Calculated properties

According to HISS, Ga2 Mg2 Pt3 (No. 166) has a density of states within about 0.4 eV of the Fermi level of 0.185 states/eV per atom.
At the r2SCAN+SOC level, Y substituting for In in PdIn (Pm-3m) (1 in 16) shows a density of states within about 0.4 eV of the Fermi level of 0.331 states/eV per atom.
According to DFT-PBEsol, a substitutional silver impurity at the platinum site (next to 3 Ca, 4 Pt, 3 Sn and 1 Y) in Ca1 Pt4 Sn2 Y1 (No. 187) (substituted fraction x = 1/16) has a density of states within about 0.4 eV of the Fermi level of 0.472 states/eV per atom.
At the DFT-r2SCAN level, a substitutional bismuth impurity at the scandium site (8-fold site) in Sc5 Si3 (No. 193) (5% Bi doping) shows a density of states within about 0.4 eV of the Fermi level of 0.612 states/eV per atom.